The etch step *Hf + *OH + HF(g) → *Hf-F + H2O(g) (HF turning OH into H2O) on hydroxylated monoclinic HfO₂(1̄11) with 2.3×10¹⁴ terminal and 2.3×10¹⁴ bridging OH/cm² (surface area of 1.31 nm² per cell) was studied in r2SCAN+rVV10 (remark: the saddle covers only a later part of the step), where its Bader charge of the reacting Hf atom at the transition state equals 2.74 e, its Bader charge of the reacting O atom at the transition state equals -1.24 e, its Bader charge of the reacting F atom at the transition state equals -0.78 e and its Bader charge of the reacting H atom at the transition state equals 0.63 e.